Simulation summary

Compound; Symmetry; Case; Method; Remark; Formation energy [eV]
HgGa4As4S; Cm; neutral Ga vacancy (site 3 of 4), 30-atom cell, from the pure elements; SCAN+rVV10; doubtful: it includes the strain energy of another functional's geometry; 3.69
cubic IrPtCuAl; F-43m; neutral Pt vacancy (VPt), 32-atom supercell, elemental reference states; PBEsol; -; 1.74
tetragonal La2YPt2; P4/mbm; neutral interstitial O atom (O_i), 30-atom supercell, elemental reference states; MACE-MPA-0 (machine-learned potential); -; -5.53
monoclinic Zn2SSe; Cm; neutral Se vacancy (VSe) (site 1 of 4), 32-atom supercell, elemental reference states; r2SCAN; -; 3.65
orthorhombic Pb4SnS3Se2; Imm2; neutral Sn antisite on the S site (SnS) (site 3 of 3), 30-atom supercell, elemental reference states; r2SCAN; -; 3.08
tetragonal PdAl4Si; I4_1/amd; neutral Si vacancy (VSi), 48-atom supercell, elemental reference states; BEEF-vdW; doubtful: it includes the strain energy of another functional's geometry; 0.70
orthorhombic Y3Si4; Cmcm; neutral Si vacancy (VSi) (next to 2 Si), 28-atom simulation cell, Si-rich chemical potentials; r2SCAN; -; 2.27
MnPd5As; P4/mmm; neutral Mn interstitial, 28-atom cell, from the pure elements; r2SCAN+rVV10; -; -0.12